B3P2Sb in Imm2 (+3.6% strain applied along the [100] axis) was studied in LDA, where its computed bandgap equals 0.5 eV. Within HSE, Cs2SrPb2Se4 in C2/m is found to have a formation energy from the elements of -1.2 eV per atom. Within BLYP, FeRhSi2 in P4/mmm is found to have a magnetization M of 0.2 μ_B/atom. Within PBEsol+D3, InGa2P3 in I-4m2 (ε_biax = -2.4% in the (001) plane) is found to have a mean atomic volume of 21 Å³/atom. BeZn3S3Se in R3m was studied in TASK, where its reciprocal of the direction-averaged inverse hole effective mass equals 0.473 m_e. As measured, unstrained VC0.5 (alloy, orthorhombic, Pbcn) has a band gap of 0 eV (a metal, no gap). CV2 in P-3m1 (+2.4% strain applied along the [11-20] axis) was studied in rVV10, where its computed bandgap equals 0.0 eV. RbYS2 in P6_3/mmc (ε_biax = +0.75% in the (10-10) plane) was studied in PET-OMat-S (machine-learned potential), where its lowest zone-center optical phonon frequency (negative if imaginary) equals 41.84 1/cm. Within r²SCAN, Rb2GeF4Br2 in I4/mmm is found to have a reciprocal of the direction-averaged inverse hole effective mass of 3.374 m_e. Within r²SCAN, K2Bi2O5 in P1 (remark: doubtful) is found to have a reciprocal of the direction-averaged inverse hole effective mass of 3.789 m_e. Within GGA-PBEsol, MnAu5 in P-62m (under 3 GPa) is found to have a mean atomic volume of 16 Å³/atom. Nb2AsP in Pc was studied in vdW-DF3-opt1, where its formation energy from the elements equals -0.9 eV per atom. Within AM05, Sn3Ge8Si in P3m1 is found to have a formation energy from the elements of 0.1 eV per atom. MgZnO2 in Cmmm (ε_biax = +0.5% in the (001) plane) was studied in PET-MAD-S 1.6 (machine-learned potential), where its mean atomic volume equals 12 Å³/atom. Within AM05+SOC, SnC7 in P-43m is found to have a mean atomic volume of 8 Å³/atom. Within GGA-PBEsol, LaAuGa6 in P4/mmm (under 20 GPa) is found to have a lowest zone-center optical phonon frequency (negative if imaginary) of 43.88 1/cm. Within r²SCAN, Y3LuO in Pm-3m is found to have a lattice parameter a of 4.922 angstrom, a crystallographic density D_x of 6.374 g cm⁻³, a mean nearest-neighbor separation of 2.665 angstrom and an average distance d_avg from Lu to the 12 nearest atoms of 3.480 angstrom. CaAg3B in P-6m2 was studied in HSE, where its computed bandgap equals 0.0 eV. CaNi2SiAs in I4mm was studied in GGA-PBEsol, where its resistivity–mean free path product in the basal plane equals 12.59 10⁻¹⁶ Ω m², its ρ × λ parallel to the c axis equals 11.07 10⁻¹⁶ Ω m², its Hill-averaged Poisson ratio equals 0.286, its polycrystalline longitudinal elastic wave velocity v_l equals 5.727 km/s, its polycrystalline transverse sound velocity equals 3.133 km/s and its θ_D from the mean sound velocity equals 418.9 K. Within r²SCAN, BiAlPAs in R3m is found to have a mean density of states in a window of roughly ±0.2 eV centred on E_F of 0.281 states/eV per atom. Within r2SCAN+rVV10, TlGaTe2 in P3m1 is found to have a formation energy from the elements of -0.2 eV per atom. Within LDA, K2Mg2PBi in P4mm is found to have a mean atomic volume of 27 Å³/atom. Within r2SCAN+SOC, VTaGe4 in C2/m (under 10 GPa) is found to have a computed bandgap of 0.0 eV. Within r²SCAN, Au2Mg3 in R-3m is found to have a crystallographic density D_x of 7.762 g cm⁻³, a mean nearest-neighbor separation of 2.771 angstrom, a lattice parameter a of 3.271 angstrom, a unit-cell parameter c of 32.34 angstrom and an average nearest-neighbor distance at the 12-coordinate Mg site of 3.101 angstrom. Lu2Sc2N2O3 in Cm was studied in GGA-PBEsol, where its compression modulus equals 141 GPa.